DFT results

[HSE06 on r2SCAN geometries] SiC (P63mc), 3SSF (9,3) on (0001), polytype 6H, Zhdanov numbers along the outward normal of the Si face, one fault per 60 Å: calculated decrease in band gap = 0.607 eV, ΔE_VBM (E_VBM minus that of the perfect crystal) = 0.043 eV, CBM shift relative to the perfect crystal = -0.564 eV, calculated E_g without the fault = 2.913 eV
[transition-state theory on optB88-vdW//r2SCAN+rVV10] NH2/NH-terminated amorphous Si3N4 (4.3 NH2/nm², 4.3 NH/nm²), reaction Mo(CO)6 → MoC6O6(NH2)* (in which the surface's Si-N bond parts, with what it took from the surface in brackets) at a full inhibitor layer of hexafluoroacetylacetone (enol) (bound by Hhfac + NH2* → C5HO2F6* + NH3; 1.7 per nm²), 10 Pa gas pressure, 1.16 nm² cell (remark: not checked against measurements; its edge-sharing tetrahedra may be unusually reactive; one patch of a glass that a learned potential made; the slab has a lower form; with estimated vibrations): log10 k_fwd (k_fwd in s⁻¹, adsorbed reactant) at 250 °C = -4.5